Calculated properties

| Crystal | System | Theory | Remark | Kinetic energy left in the outward centre-of-mass motion of MoF once free of the surface, estimated for a recoil of 15.35 eV [eV] |
|---|---|---|---|---|
| Mo(110), with half a layer of O in threefold hollows (2×1), then modified (added F: 7.2 per nm²) | recoil ejection of MoO from the surface, kick along the outward normal to the group MoO as a whole with ligands that it shared with its neighbours, which has 10 Mo-Mo, 1 Mo-F, 1 Mo-O and 2 O-Mo bonds to the surface and whose Mo lies 1.42 Å below the highest atom, 1.12 nm² cell at 0 K | r²SCAN molecular dynamics | not checked against measurements | 1.53 |